Computed values

PBEsol predicts that a (11-22)-oriented surface of Zr5Al3N (zirconium aluminum nitride) (No. 193) has a surface energy of 1.88 J/m2.
r2SCAN+rVV10 predicts that Cd2Sn2Sb3N (No. 5) has a density of 6.17 g/cm³, an energy above competing phases of 130 meV/atom, a cohesive energy of 2.77 eV/atom and a states at Fermi level of 0.01 per eV per atom.
r2SCAN+U gives Ba3CoO5 (barium cobalt oxide) (No. 140) a largest atomic moment of 2.95 μB, a magnetisation of 0.00 T and a lead of parallel spins over the best other order of -1 meV per magnetic atom.
r2SCAN with the RPA's correction gives a neutral missing Pt atom in Pt6CuGa intermetallic (No. 225) an energy of a vacancy of Pt with the RPA's correction of 1.58 eV.
r2SCAN predicts that the (010) surface of CaNiGa4 (Cmcm) (remark: on (010), next to Ga) has an energy of H2's fragments side by side in r2SCAN of 0.02 eV.
r2SCAN predicts that ZnTiN2 (Pna21) has a calculated band gap of 2.69 eV.
r2SCAN+rVV10 gives the (010) surface of Gd7Ir2Te2 (Imm2) a surface energy of 0.93 J/m2.
r2SCAN with independent particles and HSE06's gap, where absorption reaches 1 per μm gives CdSb2Se4 (C2/m) (gap: HSE06, wavelength: 589, thickness: 500) (remark: by direct transitions alone, 0.27 eV above the indirect gap) a photon energy at which absorption reaches 1 per μm of 1.69 eV.